Calculated properties

unsupported 8-cation-layer ZrO2 (112) slab cleaved from the tetragonal P42/nmc phase, indexed on a 3.6 × 3.6 × 5.2 Å cell, at +1.5% biaxial strain, bare / one-shot HSE06 on r2SCAN+rVV10 orbitals and geometries (remark: not checked against measurements) / excess energy of the equally strained parent bulk over the zero-strain bulk monoclinic polymorph (P21/c) 112.3 meV per cation
unsupported 8-cation-layer Hf0.5Zr0.5O2 (112) slab cleaved from the tetragonal P42/nmc phase, indexed on a 3.6 × 3.6 × 5.2 Å cell, Hf and Zr in alternate planes, at +1.5% biaxial strain, bare / LDA on r2SCAN+rVV10 geometries (remark: not checked against measurements) / excess energy of the equally strained parent bulk over the zero-strain bulk monoclinic polymorph (P21/c) 113.6 meV per cation
freestanding HfO2 membrane with (101) faces and 8 cation layers, derived from the polar oIII polymorph (Pca2_1), polar axis c, at +3% biaxial strain, bare / r2SCAN on r2SCAN+rVV10 geometries (remark: not checked against measurements) / excess energy of the equally strained parent bulk over the zero-strain bulk monoclinic polymorph (P21/c) 118.9 meV per cation